Calculated properties

[transition-state theory on ωB97M-V//r2SCAN+rVV10] a-HfO₂ slab with 6.7 surface OH per nm², (cyclopentadienyl)tris(dimethylamido)hafnium adsorbed on a full inhibitor layer of 2,2,6,6-tetramethyl-3,5-heptanedione (enol) (bound by Hthd + OH* → C11H19O2* + H2O; 1.7 per nm²), less one molecule per cell,, 1.19 nm² of surface per supercell (remark: not checked against measurements; one patch of a glass that a learned potential made; with estimated vibrations): Arrhenius activation energy of molecular desorption (250 °C) = 1.21 eV, log10 of the rate constant of molecular desorption in s⁻¹ (150 °C) = 4.7, log10 of the rate constant of molecular desorption in s⁻¹ (250 °C) = 7.5, log10 of the rate constant of molecular desorption in s⁻¹ (350 °C) = 9.3